Calculated properties

With PBEsol+SOC, we obtain for Mn2Fe5Co3 in P2/m (remark: doubtful) a magnetic moment of 0.6 μB/atom.

Calculations on TiVO4 in I41md (+2% uniaxial strain along [100]) with AM05 yield a magnetic moment of 0.2 μB/atom.

Calculations on VCo2Pb in Fm-3m with r2SCAN yield a magnetic moment of 0.8 μB/atom.

Calculations on LaMnSbO6 in P312 (biaxially strained by -1% in the (0001) plane) with PBEsol+U yield a magnetic moment of 0.3 μB/atom.

With PBEsol, we obtain for CoFe3Ni4 in P4/mmm a magnetic moment of 1.5 μB/atom.

Calculations on USn in Pm-3m with LDA yield a magnetic moment of 1.4 μB/atom.

With BLYP, we obtain for Sc3Cu4 in I4/mmm a magnetic moment of 0.1 μB/atom.

Calculations on Ti2V2SSe7 in P3m1 (on the lattice of Ti2Mo2SSe7) with r2SCAN+D3(BJ) yield a magnetic moment of 0.2 μB/atom.

Calculations on Ba2DyBiO6 in Fm-3m (at 6 GPa) with r2SCAN yield a magnetic moment of 0.5 μB/atom.

Calculations on Mn3CuAl4 in Pmmm (-2.4% biaxial strain in the (001) plane) with MS-B86bl yield a magnetic moment of 0.8 μB/atom.

Calculations on ZnVAlO4 in Imma (ferromagnetically ordered) with HSE06 yield a magnetic moment of 0.3 μB/atom.

With LDA, we obtain for Fe2S3 in P21/m a magnetic moment of 0.0 μB/atom.